r²SCAN predicts that Sc4GeC2Bi in P-6m2 has a calculated E<sub>g</sub>^SOC of 0.00 eV.

r2SCAN+rVV10 shifted to the HSE06 gap predicts that TlCu(SO4)(OH) in P21/m has a long-wavelength refractive index of 1.81, an electronic dielectric constant of 3.27, an index of refraction n for 589 nm light of 1.84, a zero-frequency electronic birefringence Δn(0) of 0.079, a refractive-index anisotropy at 589 nm of 0.092 and an Abbe coefficient of 38.

r²SCAN predicts that Ti<sub>5</sub>Nb<sub>2</sub>Au in I4/mmm has an elastic shear modulus of 37.5 GPa, a Young modulus of 103 GPa, a Poisson's ratio of 0.37, a mass per unit volume of 7.59 g/cm³, a bulk modulus (K) of 134 GPa and a universal elastic anisotropy (A<sub>U</sub>) of 0.19.

r2SCAN+rVV10 gives Lu(OH)<sub>2</sub>Br in P2<sub>1</sub>/m a bulk modulus B of 58 GPa.

r²SCAN predicts that Cs<sub>2</sub>Rb<sub>2</sub>RhO<sub>4</sub> in C2/m has a Cs-site V<sub>zz</sub> of -14.6 ×10²¹ V/m², a (V<sub>xx</sub> − V<sub>yy</sub>)/V<sub>zz</sub> at the Cs site of 0.56, a Cs quadrupolar coupling magnitude of 1.21 MHz, a Cs NQR frequency ν<sub>NQR</sub> (highest line) of 0.252 MHz, a Rb-site V<sub>zz</sub> of 8.50 ×10²¹ V/m² and a (V<sub>xx</sub> − V<sub>yy</sub>)/V<sub>zz</sub> at the Rb site of 0.29.

r²SCAN gives Mg<sub>5</sub>Pt<sub>4</sub>In in P4/mmm an imaginary part of the interband dielectric function at 0.5 eV of 84, an imaginary part of the interband dielectric function at 0.75 eV of 62, an imaginary part of the interband dielectric function at 1 eV of 41, an imaginary part of the interband dielectric function at 1.25 eV of 31, an imaginary part of the interband dielectric function at 1.5 eV of 25 and an imaginary part of the interband dielectric function at 2 eV of 17.

r²SCAN gives Nb4Rh5In in P4/mmm a number of electrons in occupied 5p states per In atom of 2.1 and an occupied In 5p band centre relative to E<sub>F</sub> of -4.07 eV.

r2SCAN+U gives Ra2YbWO6 in Fm-3m a calculated bandgap of 0.00 eV.